Computed values

CF3C(O)CC(CF3)O* dissociation to CF2C(O)CC(CF3)O* + F* at the (211) surface of rhodium | RPBE//rev-vdW-DF2 | reaction barrier measured from the adsorbed reactant 0.85 eV